Calculated properties

## C2N2Te (Cmce)
PBEsol0 results
onset of strong absorption (10 per μm): 5.737 eV
reflectance at 589 nm: 8.102 %
refractive index at 589 nm: 1.796
extinction coefficient at 589 nm: 0.000
refractive index at 193 nm: 2.498
extinction coefficient at 193 nm: 0.598

## InB3N2P2 (Pmm2), +1.5% biaxial strain in the (010) plane
r2SCAN+rVV10 results
onset of strong absorption (10 per μm): 1.031 eV
reflectance at 589 nm: 32.56 %
refractive index at 589 nm: 3.003
extinction coefficient at 589 nm: 1.337
refractive index at 193 nm: 2.460
extinction coefficient at 193 nm: 0.654

## InGa6P4Sb3 (Cm)
r2SCAN+D4 results
onset of strong absorption (10 per μm): 2.006 eV
reflectance at 589 nm: 38.76 %
refractive index at 589 nm: 4.214
extinction coefficient at 589 nm: 0.584
refractive index at 193 nm: 1.114
extinction coefficient at 193 nm: 2.614

## cubic lead titanium oxide
TASK results
onset of strong absorption (10 per μm): 3.419 eV
reflectance at 589 nm: 20.83 %
refractive index at 589 nm: 2.679
extinction coefficient at 589 nm: 0.000
refractive index at 193 nm: 2.571
extinction coefficient at 193 nm: 1.270
experimental value: PbTiO3 (tetragonal, P4mm): refractive index 2.75 (at 589 nm)

## ST12 germanium
DFT-LDA results
onset of strong absorption (10 per μm): 0.996 eV
reflectance at 589 nm: 65.40 %
refractive index at 589 nm: 6.016
extinction coefficient at 589 nm: 4.509
refractive index at 193 nm: 0.773
extinction coefficient at 193 nm: 2.531
experimental value: Ge (Fd-3m): refractive index 4.2 (at 2100 nm)

## bismuth fluoride (P6₃/mmc, no. 194)
DFT (PBEsol) results
onset of strong absorption (10 per μm): 5.239 eV
reflectance at 589 nm: 12.30 %
refractive index at 589 nm: 2.080
extinction coefficient at 589 nm: 0.000
refractive index at 193 nm: 2.608
extinction coefficient at 193 nm: 1.470
experimental value: BiF3 (phase not stated): refractive index 1.64 (at 10000 nm)

## Cu₂BaSe₂ (Pnma, no. 62), ε_biax = +3% in the (001) plane, all other strains zero
HSE06 hybrid DFT results
onset of strong absorption (10 per μm): 2.790 eV
reflectance at 589 nm: 24.93 %
refractive index at 589 nm: 2.976
extinction coefficient at 589 nm: 0.222
refractive index at 193 nm: 2.119
extinction coefficient at 193 nm: 1.392

## PbSe (I4/mmm)
DFT-LDA results
onset of strong absorption (10 per μm): 1.080 eV
reflectance at 589 nm: 56.56 %
refractive index at 589 nm: 5.707
extinction coefficient at 589 nm: 2.751
refractive index at 193 nm: 1.320
extinction coefficient at 193 nm: 1.299
experimental value: PbSe (NaCl-type, Fm-3m): refractive index 4.54 (at 6000 nm)

## AgBGeS₄ (I4̄, no. 82)
vdW-DF2 results
onset of strong absorption (10 per μm): 1.718 eV
reflectance at 589 nm: 33.58 %
refractive index at 589 nm: 3.216
extinction coefficient at 589 nm: 1.263
refractive index at 193 nm: 2.054
extinction coefficient at 193 nm: 1.655

## OsLaRa₂O₆ (Fm3̄m, no. 225), ε_biax = +3% in the (001) plane
r2SCAN meta-GGA results
onset of strong absorption (10 per μm): 3.129 eV
reflectance at 589 nm: 17.18 %
refractive index at 589 nm: 2.416
extinction coefficient at 589 nm: 0.002
refractive index at 193 nm: 2.622
extinction coefficient at 193 nm: 1.244

## 8H-SiC (P63mc), +3.6% shear strain between [11-20] and [1-100]
DFT (PBEsol) results
onset of strong absorption (10 per μm): 4.475 eV
reflectance at 589 nm: 22.95 %
refractive index at 589 nm: 2.839
extinction coefficient at 589 nm: 0.000
refractive index at 193 nm: 3.929
extinction coefficient at 193 nm: 2.137
experimental value: unstrained SiC (phase not stated): refractive index 2.67 (infrared)

## MgCa₂Si₂Se₇ (P4̄2₁m, no. 113)
SCAN results
onset of strong absorption (10 per μm): 3.551 eV
reflectance at 589 nm: 18.40 %
refractive index at 589 nm: 2.502
extinction coefficient at 589 nm: 0.000
refractive index at 193 nm: 2.193
extinction coefficient at 193 nm: 1.723

## strontia (P6₃/mmc, no. 194)
HSE06 hybrid DFT results
onset of strong absorption (10 per μm): 5.252 eV
reflectance at 589 nm: 8.993 %
refractive index at 589 nm: 1.857
extinction coefficient at 589 nm: 0.000
refractive index at 193 nm: 2.248
extinction coefficient at 193 nm: 0.350
experimental value: SrO (Fm-3m): refractive index 1.87 (at 589.3 nm, 293 K)

## KBa2O6I (R-3)
r2SCAN meta-GGA results
onset of strong absorption (10 per μm): 5.210 eV
reflectance at 589 nm: 9.570 %
refractive index at 589 nm: 1.896
extinction coefficient at 589 nm: 0.000
refractive index at 193 nm: 2.305
extinction coefficient at 193 nm: 0.170

## Hf3SnS7Se (P3m1)
B3PW91 results
onset of strong absorption (10 per μm): 3.018 eV
reflectance at 589 nm: 24.19 %
refractive index at 589 nm: 2.936
extinction coefficient at 589 nm: 0.000
refractive index at 193 nm: 3.042
extinction coefficient at 193 nm: 1.272

## ScCl3 (Pmmn)
HSE06+D3 results
onset of strong absorption (10 per μm): 4.818 eV
reflectance at 589 nm: 8.544 %
refractive index at 589 nm: 1.826
extinction coefficient at 589 nm: 0.000
refractive index at 193 nm: 1.991
extinction coefficient at 193 nm: 0.553

## Sc₄BaO₇ (Pmmn, no. 59)
HSE06 hybrid DFT results
onset of strong absorption (10 per μm): 6.239 eV
reflectance at 589 nm: 9.638 %
refractive index at 589 nm: 1.901
extinction coefficient at 589 nm: 0.000
refractive index at 193 nm: 2.744
extinction coefficient at 193 nm: 0.398

## CuSrSeF (P4/nmm, no. 129), ε_biax = -1.5% in the (001) plane
HSE06 hybrid DFT results
onset of strong absorption (10 per μm): 3.559 eV
reflectance at 589 nm: 17.17 %
refractive index at 589 nm: 2.415
extinction coefficient at 589 nm: 0.000
refractive index at 193 nm: 2.074
extinction coefficient at 193 nm: 1.239

## Pb₃Te₂Br₂ (C2/m, no. 12), ε_biax = -0.75% in the (001) plane
r2SCAN meta-GGA results
onset of strong absorption (10 per μm): 2.049 eV
reflectance at 589 nm: 39.52 %
refractive index at 589 nm: 4.308
extinction coefficient at 589 nm: 0.562
refractive index at 193 nm: 0.908
extinction coefficient at 193 nm: 1.219

## Al₂B₆N₅P₃ (P3m1, no. 156), uniaxial strain ∥ [11̄00]: -1%
HSE06 hybrid DFT results
onset of strong absorption (10 per μm): 4.343 eV
reflectance at 589 nm: 19.64 %
refractive index at 589 nm: 2.592
extinction coefficient at 589 nm: 0.017
refractive index at 193 nm: 3.249
extinction coefficient at 193 nm: 0.976

## GaAlNP (Pmn21)
r2SCAN+D3(BJ) results
onset of strong absorption (10 per μm): 2.692 eV
reflectance at 589 nm: 25.79 %
refractive index at 589 nm: 3.056
extinction coefficient at 589 nm: 0.147
refractive index at 193 nm: 2.415
extinction coefficient at 193 nm: 2.204

## Mg₂BeSeTe₂ (Imm2, no. 44), ε_biax = -1.2% in the (010) plane
r2SCAN meta-GGA results
onset of strong absorption (10 per μm): 4.077 eV
reflectance at 589 nm: 18.85 %
refractive index at 589 nm: 2.535
extinction coefficient at 589 nm: 0.001
refractive index at 193 nm: 2.020
extinction coefficient at 193 nm: 2.427

## montroydite (mercury oxide), -2.4% axial strain along [010] at fixed cross-section
rev-vdW-DF2 results
onset of strong absorption (10 per μm): 2.416 eV
reflectance at 589 nm: 24.43 %
refractive index at 589 nm: 2.928
extinction coefficient at 589 nm: 0.263
refractive index at 193 nm: 1.986
extinction coefficient at 193 nm: 1.241
experimental value: unstrained HgO (Pnma): refractive index 2.5 (293 K)

## SnMg₂SiN₄ (I4̄2m, no. 121)
DSH results
onset of strong absorption (10 per μm): 4.741 eV
reflectance at 589 nm: 13.01 %
refractive index at 589 nm: 2.128
extinction coefficient at 589 nm: 0.000
refractive index at 193 nm: 2.793
extinction coefficient at 193 nm: 0.760

## MnSO4 (C2/c)
HSE06 hybrid DFT results
remark: not the ground state
onset of strong absorption (10 per μm): 7.918 eV
reflectance at 589 nm: 5.429 %
refractive index at 589 nm: 1.608
extinction coefficient at 589 nm: 0.000
refractive index at 193 nm: 1.760
extinction coefficient at 193 nm: 0.001

## Sc₂Y₅LaO₁₂ (P1, no. 1), at 3 gigapascals
r2SCAN meta-GGA results
onset of strong absorption (10 per μm): 5.468 eV
reflectance at 589 nm: 11.50 %
refractive index at 589 nm: 2.026
extinction coefficient at 589 nm: 0.000
refractive index at 193 nm: 2.711
extinction coefficient at 193 nm: 0.783

## Mg₂Ba₂SiGe (Pmc2₁, no. 26)
AK13 results
onset of strong absorption (10 per μm): 1.525 eV
reflectance at 589 nm: 47.14 %
refractive index at 589 nm: 4.474
extinction coefficient at 589 nm: 1.973
refractive index at 193 nm: 0.719
extinction coefficient at 193 nm: 1.708

## Al₂F₃ (C2/m, no. 12), same cell size and shape as In₂F₃
HSE06 hybrid DFT results
onset of strong absorption (10 per μm): 1.604 eV
reflectance at 589 nm: 59.42 %
refractive index at 589 nm: 1.127
extinction coefficient at 589 nm: 2.566
refractive index at 193 nm: 1.501
extinction coefficient at 193 nm: 0.727

## Ga₂MgTe₄ (Aem2, no. 39)
DFT (PBEsol) results
onset of strong absorption (10 per μm): 1.796 eV
reflectance at 589 nm: 39.19 %
refractive index at 589 nm: 4.070
extinction coefficient at 589 nm: 1.034
refractive index at 193 nm: 1.269
extinction coefficient at 193 nm: 2.283

## AlTlPo₂ (I4/mcm, no. 140), ε_biax = +1.5% in the (001) plane
r2SCAN meta-GGA results
onset of strong absorption (10 per μm): 1.756 eV
reflectance at 589 nm: 38.34 %
refractive index at 589 nm: 4.085
extinction coefficient at 589 nm: 0.803
refractive index at 193 nm: 1.189
extinction coefficient at 193 nm: 2.273

## Lu₄Si₃GeO₁₄ (R3̄m, no. 166)
r2SCAN meta-GGA results
onset of strong absorption (10 per μm): 6.256 eV
reflectance at 589 nm: 11.00 %
refractive index at 589 nm: 1.993
extinction coefficient at 589 nm: 0.000
refractive index at 193 nm: 2.633
extinction coefficient at 193 nm: 0.236

## Ruddlesden-Popper dibarium stannate (I4/mmm, no. 139), uniaxial strain ∥ [110]: +2%
r2SCAN meta-GGA results
onset of strong absorption (10 per μm): 4.519 eV
reflectance at 589 nm: 11.90 %
refractive index at 589 nm: 2.054
extinction coefficient at 589 nm: 0.000
refractive index at 193 nm: 2.480
extinction coefficient at 193 nm: 0.863